First-principles data

At the ωB97M-V/SMD//B3LYP-D4 with no outer waters and a literature proton hydration energy level, the loss of H⁺ and H2O from the neutral complex [Hf(HPO4)(H2PO4)(OH)(H2O)3] to form [Hf(HPO4)2(OH)(H2O)2]⁻ in water (ligand, in any protonation state: phosphate) (remark: this method missed its lab check; the method's mean absolute error on like measurements is 4.1 log units) shows a pKa value at 25 °C of -0.4 and a standard molar Gibbs energy of reaction at 25 °C of -2.5 kJ mol⁻¹.
According to RPBE//r²SCAN+rVV10, the reaction C2H2(g) → C2H2* (addition to dangling bonds; one C atom bonds to the bare site) at a bare C atom on otherwise H-passivated diamond(001)-2×1 (a neighbouring C bears H, 1.01 nm² cell) (remark: r2SCAN+rVV10 missed its lab check on barriers) has a barrier height referenced to the adsorbed state of 0.46 eV, a transition-state energy relative to the separated reactants of 0.46 eV and a reverse reaction barrier of 1.19 eV.